Simulation summary

When BiBr6CsNa2 (R3) ((0001) biaxial strain, ε∥ = +2.4%, ε⊥ = 0) is calculated with PET-OMat-S (machine-learned potential), the strain-induced change in total energy is 3.624 meV per atom and the mean biaxial stress (tension positive) is 0.614 GPa. When Ag2Au3 (C2/m) (biaxial ε∥ = -2.4%, (001) plane) is calculated with DFT-r2SCAN (remark: doubtful), the strain-induced change in total energy is 6.705 meV per atom. We ran MACE-MPA-0 (machine-learned potential) on B2 MnNi (+3% [111] uniaxial strain) and found that its strain-induced change in total energy is 9.328 meV per atom and its uniaxial normal stress (compression negative) is 7.571 GPa. When vacancy-ordered double perovskite Br6Rb2Sn (Fm-3m) (biaxial ε∥ = +2.25%, (001) plane) is calculated with PET-MAD-S 1.6 (machine-learned potential), the strain-induced change in total energy is 1.151 meV per atom and the mean biaxial stress (tension positive) is 0.257 GPa. We ran Stillinger-Weber (force field) on 4H-SZn (P63mc) (-2% [11-20] uniaxial strain) and found that its strain-induced change in total energy is 1.930 meV per atom and its uniaxial normal stress (compression negative) is -1.773 GPa. When O2Ti (Pna21) (+2% [010] uniaxial strain) is calculated with DFT-PBEsol, the strain-induced change in total energy is 1.071 meV per atom and the uniaxial normal stress (compression negative) is 0.733 GPa. We ran DFT-r2SCAN on ordered Mg0.2Zn0.8S0.6Te0.4 (Imm2) (uniaxial [100] strain of +2%, laterally clamped) and found that its strain-induced change in total energy is 3.009 meV per atom and its uniaxial normal stress (compression negative) is 1.994 GPa. We ran DFT-PBEsol on AlInO6SnSr (R3) (biaxial ε∥ = +1%, (11-20) plane) and found that its strain-induced change in total energy is 1.769 meV per atom and its mean biaxial stress (tension positive) is 1.940 GPa. We ran SevenNet-0+D3(BJ) (machine-learned potential) on Al3Ga3InP4Sb3 (Cm) (biaxial ε∥ = -1.5%, (001) plane) and found that its strain-induced change in total energy is 2.914 meV per atom and its mean biaxial stress (tension positive) is -1.301 GPa. When PtS6SnTi (R3) (biaxial ε∥ = -2.4%, (0001) plane) is calculated with DFT (LDA), the strain-induced change in total energy is 9.953 meV per atom and the mean biaxial stress (tension positive) is -3.383 GPa. We ran DFT-PBEsol on Al2Ru (Fddd) (biaxial ε∥ = +0.5%, (100) plane) and found that its strain-induced change in total energy is 0.849 meV per atom and its mean biaxial stress (tension positive) is 1.965 GPa. We ran DFT-r2SCAN on ordered Si1.5Ge0.5C3 (Cm) ((100) biaxial strain, ε∥ = +1.5%, ε⊥ = 0) and found that its strain-induced change in total energy is 7.392 meV per atom and its mean biaxial stress (tension positive) is 7.509 GPa. When ZrGeO4 (Cmmm) (-0.75% biaxial strain in the (010) plane) is calculated with DFT (LDA), the strain-induced change in total energy is 2.612 meV per atom and the mean biaxial stress (tension positive) is -5.193 GPa. When ordered K0.5Rb0.5TlO (Cm) ((010) biaxial strain, ε∥ = -2.4%, ε⊥ = 0) is calculated with DFT-r2SCAN, the strain-induced change in total energy is 5.340 meV per atom and the mean biaxial stress (tension positive) is -1.537 GPa. When Al3InN6Sc2 (P-3m1) (biaxial ε∥ = -0.8%, (0001) plane) is calculated with DFT-PBEsol, the strain-induced change in total energy is 2.335 meV per atom and the mean biaxial stress (tension positive) is -4.515 GPa. We ran DFT-PBEsol on Ag3CdPt6 (Pm) (biaxial ε∥ = +1.5%, (010) plane) (remark: doubtful) and found that its strain-induced change in total energy is 7.684 meV per atom. We ran MS0 on Ba2Te2SeS (P1) (+1.2% biaxial strain in the (001) plane) and found that its strain-induced change in total energy is 1.735 meV per atom and its mean biaxial stress (tension positive) is 0.667 GPa. When L12 Pd3Sn (Pm-3m) (+3.6% biaxial strain in the (001) plane) is calculated with PET-OMat-S (machine-learned potential), the strain-induced change in total energy is 19.34 meV per atom and the mean biaxial stress (tension positive) is 4.827 GPa. When BGaP2 (R3m) ((0001) biaxial strain, ε∥ = +3%, ε⊥ = 0) is calculated with optPBE-vdW, the strain-induced change in total energy is 20.18 meV per atom and the mean biaxial stress (tension positive) is 6.234 GPa. When 3C-CSi (F-43m) (biaxial ε∥ = -0.5%, (111) plane) is calculated with GFN1-xTB (tight binding), the strain-induced change in total energy is 0.865 meV per atom and the mean biaxial stress (tension positive) is -2.508 GPa. When Al5As3InP3 (P3m1) (biaxial ε∥ = -1%, (0001) plane) is calculated with DFT-r2SCAN, the strain-induced change in total energy is 2.501 meV per atom and the mean biaxial stress (tension positive) is -1.804 GPa. We ran DFT-r2SCAN on K3O4V (I-42m) (biaxial ε∥ = -2%, (001) plane) and found that its strain-induced change in total energy is 1.774 meV per atom and its mean biaxial stress (tension positive) is -0.737 GPa. We ran DFT-r2SCAN on CdGaInSe2Te2 (C2) (+1.2% [001] uniaxial strain) and found that its strain-induced change in total energy is 0.405 meV per atom and its uniaxial normal stress (compression negative) is 0.347 GPa. When AgPdY2 (P4/mmm) (biaxial ε∥ = -1%, (110) plane) is calculated with DFT-r2SCAN, the strain-induced change in total energy is 1.629 meV per atom and the mean biaxial stress (tension positive) is -1.197 GPa.